Simulation summary

Tl2CdMnF6 [Fm-3m]; HSE06; calculated widest band gap in the vicinity of the Fermi level: 3.279 eV; calculated energy gap between occupied and unoccupied states: 3.279 eV; maximum site-projected spin moment: 4.628 Bohr magnetons
delafossite RhPdO$_2$, neutral oxygen monovacancy ($\mathrm{V_{O}}$), supercell of 28 atoms; r2SCAN; electronic density of states near the Fermi level (within about 0.4 eV): 0.258 states/eV per atom
Y3NiGa3Si2 [P-62m], (10-10) surface, 17.6 Å film; MS-B86bl (remark: doubtful: it includes the strain energy of another functional's geometry); surface energy per unit area: 1.04 J/m^2
YMoN$_3$ (110) surface [P2$_1$/m], 8.9 Å slab; HISS+SOC; calculated E$_g$ (direct): 2.949 eV
Zr$_6$AuGa [Pm$\bar{3}$], silicon substituting for gallium ($\mathrm{Si_{Ga}}$), 1 in every 4 substituted; r2SCAN+SOC; electronic density of states near the Fermi level (within about 0.4 eV): 0.842 states/eV per atom
ordered InAs$_{0.75}$Sb$_{0.25}$ [Pmm2]; HSE06; calculated energy gap between occupied and unoccupied states: 0.178 eV
Ca$_3$Ag$_4$Al$_7$ [P$\bar{1}$]; HSE06; electronic density of states near the Fermi level (within about 0.4 eV): 0.312 states/eV per atom
Zn2GeO4 [R-3], Ga substituting for Ge, 1 in 6; r2SCAN+D3(BJ)-ATM; total magnetic moment per cell: 1 Bohr magnetons; maximum site-projected spin moment: 0.271 Bohr magnetons
Sc3CoAl3Sn2 [P-62m], (10-10) surface, 18.0 Å film; HSE06; electronic density of states near the Fermi level (within about 0.2 eV): 0.270 states/eV per atom
BaZn$_2$Si$_2$ (100) surface [I4/mmm], 4.4 Å slab; HSE06; electronic density of states near the Fermi level (within about 0.2 eV): 0.225 states/eV per atom
Ir2O2F3, (001) film, about 11 Å thick (on the ordered crystal's own axes), with Cl for the outermost F; HSE06; maximum site-projected spin moment: 0.920 Bohr magnetons
tantalum disilicide [P3$_2$12], iron substituting for tantalum ($\mathrm{Fe_{Ta}}$), 1 in every 9 substituted; r2SCAN; substitution energy: 2.34 eV
1T-HfTe2 [P-3m1], Ag substituting for Hf, 1 in 9; rVV10; substitution energy: 2.94 eV
ordered GaP$_{0.75}$Sb$_{0.25}$ [I$\bar{4}$2m], neutral gallium-on-phosphorus antisite defect ($\mathrm{Ga_{P}}$) (site 2 of 2), 32-atom simulation cell, with respect to the elemental phases; SevenNet-0 (machine-learned potential); formation enthalpy: 1.32 eV
AuAlS$_2$ [P2/c]; r2SCAN; E$_{form}$: -0.83 eV atom⁻¹
Ca$_2$Ni$_3$O$_8$ (110) surface [C2/m], 5.0 Å slab; HSE06; calculated bandgap: 1.96 eV
Cd$_2$HgSe$_2$Te [Cm], antimony substituting for selenium ($\mathrm{Sb_{Se}}$) (next to 2 Cd and 2 Hg), 1 in every 12 substituted; vdW-DF2 (remark: doubtful: it includes the strain energy of another functional's geometry); substitution energy: 1.40 eV
Ba$_2$CaUO$_6$ (010) surface [P2$_1$/c], 9.1 Å slab; HSEsol; calculated bandgap: 3.43 eV
MoIrCo$_2$ [P4/mmm]; PBEsol; electronic density of states near the Fermi level (within about 0.4 eV): 0.998 states/eV per atom; spin polarization near the Fermi level: 2.97 %; maximum site-projected spin moment: 0.364 Bohr magnetons
CuZnAs [F$\bar{4}$3m]; PET-OMAD-S (machine-learned potential); bulk modulus B$_0$: 95 GPa
Cs2GeCl5Br [I4mm]; HSE06; calculated bandgap: 3.24 eV
MoCr (311) surface [Fd$\bar{3}$m], 3.6 Å slab; r2SCAN (remark: doubtful); calculated bandgap: 0.00 eV
3R-NbSe2 [R3m], S substituting for Se (site 1 of 2), 1 in 32; LDA (remark: doubtful: it includes the strain energy of another functional's geometry); substitution energy: -0.49 eV
Mo$_2$Pd$_{10}$CuAg$_3$ [Amm2]; MACE-MPA-0 (machine-learned potential); Voigt–Reuss–Hill shear modulus: 62.44 GPa; E$_{VRH}$: 165.0 GPa; highest zone-center phonon frequency of the computed cell: 215.9 cm^-1; ΔH$_{mix}$ relative to MoPd$_5$Ag$_2$ (I4/mmm) and MoPd$_5$Cu$_2$ (I4/mmm): 12.80 meV atom⁻¹; Voigt-Reuss-Hill Poisson ratio ν$_{VRH}$: 0.321; longitudinal acoustic velocity (polycrystalline average): 4.655 km s⁻¹
PdAu$_3$Cu$_2$In$_3$ [P$\bar{6}$2m]; PBEsol; E$_{form}$: -0.15 eV atom⁻¹
Y$_2$MnAsO$_8$ (100) surface [I$\bar{4}$m2], 3.5 Å slab; HSE06; maximum site-projected spin moment: 1.633 Bohr magnetons
Nb$_3$V$_5$ [Cmmm]; PET-OMat-S (machine-learned potential); softest optical mode frequency at q = 0 (negative if unstable): 33.60 cm^-1
W2Ag2CuAl3 [P4mm], Zr substituting for W (next to 4 Ag, 4 Al and 4 Cu), 1 in 8; HSE06 (remark: doubtful: it includes the strain energy of another functional's geometry); substitution energy: -1.73 eV
Y$_2$Ge [P31m], lead substituting for germanium ($\mathrm{Pb_{Ge}}$) (site 2 of 2), 1 in every 9 substituted; PBEsol; substitution energy: 0.66 eV
WCr$_8$ (110) surface [I4/mmm], 6.1 Å slab; PET-OMat-S (machine-learned potential); surface energy per unit area: 3.22 J/m^2
GdFe2B2 [I4/mmm], (101) surface, 6.7 Å film; HSE06; calculated bandgap: 0.00 eV
ordered Ge$_{0.5}$Si$_{4.5}$C [Pmm2], lead substituting for silicon ($\mathrm{Pb_{Si}}$) (site 2 of 9), 1 in every 36 substituted; GFN1-xTB (tight binding); electronic density of states near the Fermi level (within about 0.4 eV): 0.099 states/eV per atom